Computed values

Crystal & Symmetry & Case & Functional & Result \\
\hline
Rh$_{2}$NiCu intermetallic & No. 8 & +1.5% strain applied along the [100] axis & DFT (LDA) & lattice constant a 9.538 Å; lattice constant b 2.614 Å; lattice constant c 4.385 Å; density 11.29 g/cm³; mean distance to the nearest neighbour 2.535 Å; shortest distance from Cu to its first shell of neighbours 2.545 Å \\
ordered Ta$_{0.5}$Nb$_{0.5}$O$_{2}$ & No. 65 & external pressure of 3 GPa & DFT-PBEsol & lattice constant a 6.948 Å; lattice constant b 6.953 Å; lattice constant c 2.863 Å; density 8.114 g/cm³; mean distance to the nearest neighbour 2.002 Å; shortest distance from O to its first shell of neighbours 1.992 Å \\
potassium mercury arsenide K$_{2}$HgAs & No. 194 & - & DFT-PBEsol & lattice constant a 5.180 Å; lattice constant c 10.51 Å; density 4.810 g/cm³; mean distance to the nearest neighbour 3.224 Å; shortest distance from K to its first shell of neighbours 3.457 Å; longest distance from K to its first shell of neighbours 3.521 Å \\
Zn$_{2}$HgSeTe$_{2}$ & No. 156 & external pressure of 4 GPa & DFT-PBEsol & lattice constant a 4.188 Å; lattice constant c 10.41 Å; density 6.989 g/cm³; mean distance to the nearest neighbour 2.539 Å; shortest distance from Hg to its first shell of neighbours 2.573 Å; longest distance from Hg to its first shell of neighbours 2.715 Å \\
tantalum titanium palladium silicide TaTiPd$_{2}$Si$_{4}$ & No. 6 & external pressure of 10 GPa & DFT-PBE & lattice constant a 4.698 Å; lattice constant b 3.702 Å; lattice constant c 6.586 Å; density 8.033 g/cm³; mean distance to the nearest neighbour 2.456 Å; shortest distance from Pd to its first shell of neighbours 2.444 Å \\
ordered Al$_{0.25}$In$_{0.25}$Ga$_{0.5}$As & No. 115 & -1.5% strain applied along the [110] axis & DFT-PBEsol & lattice constant a 4.070 Å; lattice constant c 23.26 Å; density 5.008 g/cm³; mean distance to the nearest neighbour 2.484 Å; shortest distance from As to its first shell of neighbours 2.467 Å; longest distance from As to its first shell of neighbours 2.597 Å \\
platinum nickel germanide Pt$_{2}$NiGe$_{2}$ & No. 38 & +1% strain applied along the [100] axis & DFT-PBE & lattice constant a 7.577 Å; lattice constant b 3.442 Å; lattice constant c 11.93 Å; density 12.68 g/cm³; mean distance to the nearest neighbour 2.504 Å; shortest distance from Ge to its first shell of neighbours 2.460 Å \\
calcium iron fluoride CaFeF$_{4}$ & No. 140 & under biaxial strain of -1.2% in the (001) plane & DFT-PBEsol & lattice constant a 5.271 Å; lattice constant c 10.70 Å; density 3.839 g/cm³; mean distance to the nearest neighbour 2.052 Å; shortest distance from Fe to its first shell of neighbours 1.999 Å; longest distance from Fe to its first shell of neighbours 1.999 Å \\
Al$_{2}$Hf$_{4}$CN & No. 164 & - & DFT-PBE & lattice constant a 3.242 Å; lattice constant c 14.30 Å; density 10.13 g/cm³; mean distance to the nearest neighbour 2.433 Å; shortest distance from Al to its first shell of neighbours 2.960 Å; longest distance from Al to its first shell of neighbours 3.242 Å \\
Cd8Se5Te3 & P3m1 & -2% biaxial strain in the (0001) plane & DFT-PBEsol & lattice constant a 4.326 Å; lattice constant c 29.38 Å; density 5.850 g/cm³; mean distance to the nearest neighbour 2.664 Å; shortest distance from Te to its first shell of neighbours 2.751 Å; longest distance from Te to its first shell of neighbours 2.809 Å \\
ordered ZnSn$_{0.5}$Ge$_{0.5}$N$_{2}$ & No. 7 & external pressure of 2.5 GPa & DFT-PBE & lattice constant a 5.365 Å; lattice constant b 5.683 Å; lattice constant c 8.502 Å; density 6.240 g/cm³; mean distance to the nearest neighbour 1.942 Å; shortest distance from Ge to its first shell of neighbours 1.875 Å \\
yttrium scandium aluminum nitride YScAlN$_{3}$ & No. 12 & external pressure of 3 GPa & DFT-PBE & lattice constant a 10.63 Å; lattice constant b 3.244 Å; lattice constant c 8.858 Å; density 4.838 g/cm³; mean distance to the nearest neighbour 2.101 Å; shortest distance from Y to its first shell of neighbours 2.306 Å \\
Ga5P3As2 & R3m & - & DFT-PBEsol & lattice constant a 3.907 Å; lattice constant c 47.85 Å; density 4.658 g/cm³; mean distance to the nearest neighbour 2.376 Å \\
HoGd$_{4}$Tl$_{3}$ intermetallic & No. 140 & - & PBE+U & lattice constant a 8.158 Å; lattice constant c 14.40 Å \\
niobium molybdenum nitride NbMoN$_{2}$ & No. 156 & - & DFT-PBE & lattice constant a 2.901 Å; lattice constant c 11.52 Å; density 8.576 g/cm³; mean distance to the nearest neighbour 2.187 Å \\
platinum nickel silicide Pt$_{3}$NiSi$_{4}$ & No. 6 & under biaxial strain of -1% in the (010) plane & DFT-PBE & lattice constant a 5.445 Å; lattice constant b 3.608 Å; lattice constant c 5.888 Å; density 10.86 g/cm³; mean distance to the nearest neighbour 2.385 Å; shortest distance from Pt to its first shell of neighbours 2.356 Å \\